SnV3O8 (Cm) / r²SCAN+U / incompressibility 164 GPa
Ti2N2BrCl (Pmm2) / r²SCAN + spin-orbit coupling / hole-band spin splitting 0.00 meV / CB spin splitting 0.00 meV
Mn(NH3)2F2 (C2/m) / r²SCAN+U+rVV10 / E_f -1.10 eV/atom
PaGe3 (Pm-3m) / DFT-r2SCAN / real part of the relative permittivity at 633 nm -0.27 / imaginary relative permittivity (2nk) at 633 nm 22
TiTaCo2 (P4/mmm) / DFT-r2SCAN / total magnetic moment per atom 0.71 Bohr magnetons per atom
K2CeAcSe4 (P2/m) / r²SCAN+rVV10 / theoretical smallest valence-to-conduction band separation at the same k-point 1.07 eV / theoretical energy gap including spin-orbit interaction 1.01 eV
Rb2Al2SnSi (P4mm) / DFT-r2SCAN / absorption cross section per unit volume of a small sphere in water from 400 to 700 nm 9.0 μm²/μm³ / absorption cross section per unit volume of a small sphere in water from 700 to 1350 nm 4.0 μm²/μm³
Rh5Zn2Sn (I4/mmm) / DFT-r2SCAN / Rh 4d contribution to N(E_F) in states per eV per Rh atom 0.61 / Zn 3d contribution to N(E_F) in states per eV per Zn atom 0.018 / Sn 5s contribution to N(E_F) in states per eV per Sn atom 0.14 / Sn 5p contribution to N(E_F) in states per eV per Sn atom 0.16
AgCuCr4Se8 (F-43m) / DFT-r2SCAN / total magnetic moment per atom 0.76 Bohr magnetons per atom
Li5AgCl6 (C2/m) / DFT-HSE06 / theoretical bandgap 5.24 eV
NiCu6Zn5 (Immm) / DFT-r2SCAN / theoretical bandgap 0.00 eV
YbMo6S8 (R-3) / DFT-r2SCAN / mean Bader basin volume V_Bader of Yb 16.3 Å3 / mean Bader basin volume V_Bader of Mo 13.2 Å3 / mean Bader basin volume V_Bader of S 22.5 Å3
Ta3Nb4W4 (C2/m) / DFT-r2SCAN / Ta 5d orbital occupancy per atom 4.0 / mean energy of the filled tantalum 5d states measured from the Fermi level -1.91 eV / Nb 4d orbital occupancy per atom 4.3 / mean energy of the filled niobium 4d states measured from the Fermi level -1.94 eV / W 5d orbital occupancy per atom 4.9 / mean energy of the filled tungsten 5d states measured from the Fermi level -2.13 eV
Mo2CrSi (P4_2/mmc) / DFT-r2SCAN / absorption cross section per unit volume of a small sphere in water from 400 to 700 nm 9.7 μm²/μm³ / absorption cross section per unit volume of a small sphere in water from 700 to 1350 nm 3.9 μm²/μm³
YMg4Cu2 (P4_2/mnm) / DFT-r2SCAN / imaginary part of the dielectric constant due to interband transitions at 0.5 eV 95 / imaginary part of the dielectric constant due to interband transitions at 0.75 eV 56 / imaginary part of the dielectric constant due to interband transitions at 1 eV 40 / imaginary part of the dielectric constant due to interband transitions at 1.25 eV 29 / imaginary part of the dielectric constant due to interband transitions at 1.5 eV 24 / imaginary part of the dielectric constant due to interband transitions at 2 eV 12
V2Mn3Al3 (Immm) / DFT-r2SCAN / principal EFG component V_zz at the V site 1.21 ×10²¹ V/m² / V-site field-gradient asymmetry parameter 0.89 / size of the V NMR quadrupolar coupling C_Q 1.52 MHz / highest NQR transition frequency for V 0.298 MHz